Computed values

Task: estimate the DFT (LDA) result for the perovskite modification of LaLuO3 ((111) film at 0% biaxial strain, space group Pnma, pseudocubic axes a ≤ b ≤ c, single domain at 0 K and fixed strain) (remark: not checked against measurements).
Answer: lowest principal static dielectric constant 25.2, middle eigenvalue of ε_static 28.0 and highest principal value of the static permittivity tensor 35.7

Q: What does r2SCAN+rVV10 give for the Ruddlesden-Popper phase Sr5Ti4O13 with 1 Ba substituted for Sr in a cell of 2 formula units (stress-free, space group Amm2, the ideal Ruddlesden-Popper cell's axes a ≤ b) (remark: this method missed its lab check; functionals disagree on whether it's polar; its symmetry isn't settled)?
A: The frequency of the a-polarised soft phonon is 6 cm⁻¹, the soft-mode wavenumber along b is 6 cm⁻¹, the ω_soft (E ∥ c) is 174 cm⁻¹, the ratio of the soft-mode dielectric strength to the ionic permittivity along a is 0.92, the soft-mode fraction of the ionic dielectric constant along b is 0.92 and the Δε_soft/ε_ion along c is 0.24.

Task: estimate the HSE06 + transition-state theory with a kT/h prefactor result for a regular O atom near the interface of Al2O3 on As-terminated In0.5Ga0.5As(001) (1.0 Å into the amorphous Al2O3 from interface 1, the upper As-terminated (001) face of In0.5Ga0.5As against Al2O3, total charge +1, reaction: H in a bond of the channel → H on the interface's O) (remark: one path at one site in one model; not checked against measurements).
Answer: log10(kf/s⁻¹) with zero-point energy correction at 125 °C 4.9, log10(kf/s⁻¹) with zero-point energy correction at 400 °C 8.4, log10(k_reverse [s⁻¹]) at 125 °C, incl. ZPE 8.7 and log10(k_reverse [s⁻¹]) at 400 °C, incl. ZPE 10.7

Q: What does r2SCAN+rVV10 give for the removal of one surface atom as AuF(g) on F-covered Au(111) at a coverage of 4.6 F atoms/nm², starting from the clean surface (0.87 nm² supercell) (remark: not checked against measurements; an upper bound)?
A: The E_removal (easiest site found, any ligands from the surface) is 3.94 eV.

Task: estimate the HSE06 on r2SCAN geometries result for an O atom (bonded to 2 In and 2 Zn; 3.89 Å from the defect) at interstitial H (charge -1; as a hydroxyl; nearest metals Zn at 2.4 Å, Zn at 2.6 Å, Zn at 2.7 Å, Zn at 2.9 Å and Zn at 3.0 Å) in amorphous In-Zn mixed oxide with a molar In-to-Zn ratio of 1:5 (remark: such values missed their lab check; a learned potential made the glass; it may ionize in a larger cell; metals trap two of the electrons, and in HSE06 such forms are almost never as stable as charge +1).
Answer: ¹⁷O quadrupole coupling constant (C_Q) 2.81 MHz

Task: estimate the r2SCAN ΔSCF on r2SCAN+rVV10 geometries result for an O atom (in C8H21HfO4; bonded to C and Hf; O-C 1.40 Å, O-Hf 1.91 Å) of reacted Hf(OEt)4 (turned into C8H21HfO4 (with H from the slab, on Ru)) on Ru(0001) fully covered with fcc-site H (surface concentration Γ = 0.63 nm⁻²) (remark: its lab check passed, but had no case like this; other products may be lower).
Answer: O 1s core-level binding energy (CLBE, Fermi-level reference, aligned to one measured peak) 530.79 eV

Q: What does r2SCAN on r2SCAN+rVV10 geometries give for a surface Si atom (bonded to 3 O, and to N of the adsorbate; 1.5 Å below the adsorbate-free surface's top heavy atom) beside reacted atomic N (turned into CH3N (with CH3 from the slab, on Si)) on amorphous SiO2 with 4.1 Si-CH3 per nm² (coverage 0.69 per nm²) (remark: one small patch, and a learned potential made the glass; other products may be lower)?
A: The Q_Bader of Si (ground state) is 3.18 e and the Si Bader charge (core-hole state, incl. hole charge) is 3.34 e.

Q: What does HSE06 ΔSCF on r2SCAN+rVV10 geometries give for a Cl atom (in Cl2Hf; bonded to Hf, and to Hf of the surface; accepting an H bond from O) of the adsorbed product of the step O-H* + O-HfCl3* → (O)2HfCl2* + HCl (earlier: HfCl4 binds at O-H and loses Cl as HCl) on hydroxylated m-HfO2(001) slab with 7.6 bridge-bonded OH per nm² of surface (surface concentration Γ = 0.95 nm⁻²) (remark: its lab check passed, but had no case like this; the product may have lower forms)?
A: The Cl 2p3/2 BE (vs. E_vac of the adsorbate-free surface, one-point calibration to experiment) is 204.13 eV.

Task: estimate the PBEsol on rescaled r2SCAN geometries result for an extra Br atom in amorphous Ti35Si22N43 (in one cell, at the most stable site, with nearby atoms Ti 2.57, Ti 2.61, Ti 2.70, Ti 2.73, N 2.76, Ti 2.87, N 2.92 Å away, without zero-point energy) (remark: not checked against measurements; the glass itself settled at a site, which makes this unsure; a most stable site has a host atom moved to another place, and a lower one may have been missed; a learned potential made the glass).
Answer: E_sol (most stable site, per atom, vs. Br2 gas) -0.64 eV

Q: What does DFT (r2SCAN) give for a Ga atom (with a share of the trapped electrons; neighbours O at 1.90, 1.92 and 1.98 Å; nearest metal In at 2.69 Å; 2.34 Å from the defect) at interstitial H (charge -1; as a hydroxyl; nearest metals Ga at 2.3 Å, In at 2.5 Å, Ga at 2.5 Å, In at 2.6 Å and In at 2.9 Å) in a-In–Ga–Zn–O with cation ratio In:Ga:Zn = 3:2:1 (remark: not checked against measurements; a learned potential made the glass; metals trap two of the electrons, and in HSE06 such forms are almost never as stable as charge +1; includes a lasting rearrangement of the glass; without the cell's charged background, about 0.2 eV higher per unit of positive charge; with the core hole its sign may differ)?
A: The initial-state gallium 1s core-electron binding energy minus its mean value in the film without defects is 0.08 eV and the initial-state contribution to the Ga 1s binding energy shift, referenced to the same atom with no defect present is 0.54 eV.

Q: What does DFT (r2SCAN) give for MgZnO2 (Pmc2₁) with 3.12% Ge on the Mg site, 6.6×10²⁰ Ge atoms/cm³ (ordered-alloy model without spin-orbit coupling, periodic arrangement of neutral dopant atoms, undoped bulk r2SCAN cell dimensions) (remark: not checked against measurements; one dopant per cell can't show mixed charge states)?
A: The free carriers per dopant in the host bands is 0.00.

Q: What does RPBE//rev-vdW-DF2 give for the reaction HfCpCl3* + Si* → HfCpCl2* + SiCl* on Si-terminated HfSi(210) (axes b < c < a) (remark: no saddle, and the path may rise further)?
A: The maximum energy along the proposed reaction path, relative to the separately adsorbed reactants is 0.84 eV.